First-principles data

hydrolysis of the W–O bond in the WO₃ cluster model WO₂(OH)-OWO₂OH by H2O in aqueous solution, model with 2 extra explicit waters, bond hydrolysis in pure water | r²SCAN-D4/SMD//B3LYP-D4 (remark: this method missed its lab check; rough, as its top isn't a saddle; the metal has fewer neighbors than in many solids, so may react far more easily than its film; the metal may hold too few waters; ωB97M-V's barriers on metals are below measured ones; forms with a further bridge, which can be much lower, were left out) | Gibbs energy barrier at 25 °C (largest rise from the reactants or any minimum reached first) 21.0 kJ/mol | log10 of the Eyring rate per bond in s⁻¹ (25 °C, in pure water) 9.1
HCl-induced Zr–N bond rupture in the oxidized zirconium nitride surface model Zr(OH)₃-NHZr(OH)₃ under aqueous conditions, reactants plus 3 explicit H2O, preformed etchant complex conc. 1 M, incoming group attaches to the metal first | PBE0-D3(BJ)/SMD//B3LYP-D4 (remark: this method missed its lab check; the metal has fewer neighbors than in many solids, so may react far more easily than its film; the metal may hold too few waters; ωB97M-V's barriers on metals are below measured ones; forms with a further bridge, which can be much lower, were left out) | Gibbs energy barrier at 25 °C (largest rise from the reactants or any minimum reached first) 41.8 kJ/mol | log10 of the Eyring rate per bond in s⁻¹ (25 °C, 1 mol/L of preassociated etchant) 5.5
cleavage of the Y–O bond by HCl in water for the YCl₂(H₂O)-OY(OH)₂(H₂O) cluster model of Y₂O₃, reactants plus 3 explicit H2O, preformed etchant complex conc. 1 M, incoming group attaches to the metal first | LC-ωPBE-D3(BJ)/SMD//B3LYP-D4 (remark: this method missed its lab check; the metal has fewer neighbors than in many solids, so may react far more easily than its film; the metal may hold too few waters; ωB97M-V's barriers on metals are below measured ones; forms with a further bridge, which can be much lower, were left out) | Gibbs energy barrier at 25 °C (largest rise from the reactants or any minimum reached first) 48.6 kJ/mol | log10 of the Eyring rate per bond in s⁻¹ (25 °C, 1 mol/L of preassociated etchant) 4.3
oxidative attack of H₂O₂ on the Si–Si bond of Si(SiH₃)F₂–SiH₃ (a cluster representing silicon) in water, extra explicit H2O: 4, etchant: 1 mol/L, reaction type: multistep oxidation | r²SCAN-D4/SMD//B3LYP-D4 (remark: this method missed its lab check) | Gibbs energy barrier at 25 °C (largest rise from the reactants or any minimum reached first) 24.3 kJ/mol | log10 of the Eyring rate per bond in s⁻¹ (25 °C, 1 mol/L of etchant) 8.5
aqueous Ge-O scission with F⁻ as the etching species (Ge(OGeH₃)₂(OH)-OGeH₃ cluster for GeO₂), explicit solvation by 3 further H2O, 1 mol dm⁻³ etchant, associative mechanism as an alternative to the lowest route found | PBE0-D3(BJ)/SMD//B3LYP-D4 (remark: this method missed its lab check) | Gibbs energy barrier at 25 °C (largest rise from the reactants or any minimum reached first) 77.4 kJ/mol
aqueous cleavage of the Si-O bond of Si(NH2)(OH)2-OSiH3 (a cluster model of silicon oxynitride) by HO2⁻ (keeping its O-O bond), explicit solvation by 3 further H2O, 1 mol dm⁻³ etchant, associative mechanism as an alternative to the lowest route found | ωB97M-V/C-PCM//B3LYP-D4 (remark: this method missed its lab check) | Gibbs energy barrier at 25 °C (largest rise from the reactants or any minimum reached first) 52.6 kJ/mol
reaction of the OH⁻ anion with GeH(SiH₃)F–SiH₃ (model compound for SiGe) that cleaves the Ge–Si linkage in water, associative attack at 1 molar etchant, with 3 more water molecules included explicitly | r²SCAN-D4/SMD//B3LYP-D4 (remark: this method missed its lab check; ωB97M-V's barriers for Ge and SiGe are far above those from measured etch rates) | Gibbs energy barrier at 25 °C (largest rise from the reactants or any minimum reached first) 110.2 kJ/mol | log10 of the Eyring rate per bond in s⁻¹ (25 °C, 1 mol/L of etchant) -6.5
water attack that cleaves the Ge–N bond of the oxidized germanium nitride surface model GeF₃-NH₂ in an aqueous medium, microsolvated by 3 additional waters, in pure water, associative channel | LC-ωPBE-D3(BJ)/SMD//B3LYP-D4 (remark: this method missed its lab check) | Gibbs energy barrier at 25 °C (largest rise from the reactants or any minimum reached first) 80.6 kJ/mol | log10 of the Eyring rate per bond in s⁻¹ (25 °C, in pure water) -1.3
Si-Si bond of SiH₂-Si on an edge of an H-terminated ten-atom silicon cluster (a (100) surface model), oxidized by H₂O₂ in the presence of HCl in water, 3 extra explicit H2O, preassociated etchant at 1 mol/L, concerted oxidation | PBE0-D3(BJ)/SMD//B3LYP-D4 (remark: this method missed its lab check) | Gibbs energy barrier at 25 °C (largest rise from the reactants or any minimum reached first) 127.0 kJ/mol | log10 of the Eyring rate per bond in s⁻¹ (25 °C, 1 mol/L of preassociated etchant) -9.5
Si–O bond cleavage in Si(OH)₃-OH by H2O in the aqueous phase, microsolvated by 2 additional waters, in pure water, associative channel | PBE0-D3(BJ)/SMD//B3LYP-D4 (remark: this method missed its lab check) | Gibbs energy barrier at 25 °C (largest rise from the reactants or any minimum reached first) 91.2 kJ/mol | log10 of the Eyring rate per bond in s⁻¹ (25 °C, in pure water) -3.2
the aqueous cleavage of the Zr-O bond of ZrF3-OZr(OH)3 (a cluster model of ZrO2) by water, 3 further explicit waters, in pure water, hydrolysis | LC-ωPBE-D3(BJ)/SMD//B3LYP-D4 (remark: this method missed its lab check; the metal has fewer neighbors than in many solids, so may react far more easily than its film; the metal may hold too few waters; ωB97M-V's barriers on metals are below measured ones; forms with a further bridge, which can be much lower, were left out) | Gibbs energy barrier at 25 °C (largest rise from the reactants or any minimum reached first) 51.8 kJ/mol | log10 of the Eyring rate per bond in s⁻¹ (25 °C, in pure water) 3.7
the aqueous cleavage of the Si-O bond of Si(CH3)F2-OSiH3 (a cluster model of a low-k organosilicate) by H3PO4, 3 further explicit waters, etchant at 1 mol/L, associative path | r²SCAN-D4/SMD//B3LYP-D4 (remark: this method missed its lab check) | Gibbs energy barrier at 25 °C (largest rise from the reactants or any minimum reached first) 57.7 kJ/mol | log10 of the Eyring rate per bond in s⁻¹ (25 °C, 1 mol/L of etchant) 2.7
reaction of the OH⁻ anion with SiH₂(GeH₃)–GeH₃ (model compound for SiGe) that cleaves the Si–Ge linkage in water, with 4 extra explicit water molecules and 1 M etchant, via a direct route with no adduct, other than the lowest route identified | PBE0-D3(BJ)/SMD//B3LYP-D4 (remark: this method missed its lab check; ωB97M-V's barriers for Ge and SiGe are far above those from measured etch rates) | Gibbs energy barrier at 25 °C (largest rise from the reactants or any minimum reached first) 60.1 kJ/mol
the aqueous cleavage of the Si-Ge bond of Si(OH)-Ge at a corner of a ten-atom cage cut from silicon and capped with H, as on a (111) face, with Si elsewhere (a cluster model of SiGe) by HF2⁻, 3 further explicit waters, etchant at 1 mol/L, associative path | LC-ωPBE-D3(BJ)/SMD//B3LYP-D4 (remark: this method missed its lab check; rough, as its top isn't a saddle; ωB97M-V's barriers for Ge and SiGe are far above those from measured etch rates) | Gibbs energy barrier at 25 °C (largest rise from the reactants or any minimum reached first) 85.5 kJ/mol | log10 of the Eyring rate per bond in s⁻¹ (25 °C, 1 mol/L of etchant) -2.2
the aqueous cleavage of the Zn-O bond of Zn(OH)(H2O)2-OGa(OH)2(H2O) (a cluster model of an oxide of In, Ga, Zn or Sn, such as IGZO or ITO) by HF, 3 further explicit waters, etchant at 1 mol/L, a path on which the metal first binds the new group | ωB97M-V/SMD//B3LYP-D4 (remark: this method missed its lab check; the metal has fewer neighbors than in many solids, so may react far more easily than its film; the metal may hold too few waters; ωB97M-V's barriers on metals are below measured ones; forms with a further bridge, which can be much lower, were left out) | Gibbs energy barrier at 25 °C (largest rise from the reactants or any minimum reached first) 30.6 kJ/mol | log10 of the Eyring rate per bond in s⁻¹ (25 °C, 1 mol/L of etchant) 7.4
cleavage of the Al–P bond by HCl in water for the Al(OH)₂(H₂O)-PH₂ cluster model of AlP, 3 additional H2O treated explicitly, pre-associated etchant at 1 mol dm⁻³, initial addition of the new group to the metal as an alternative to the lowest route found | ωB97M-V/SMD//B3LYP-D4 (remark: this method missed its lab check; the metal has fewer neighbors than in many solids, so may react far more easily than its film; the metal may hold too few waters; ωB97M-V's barriers on metals are below measured ones) | Gibbs energy barrier at 25 °C (largest rise from the reactants or any minimum reached first) 47.4 kJ/mol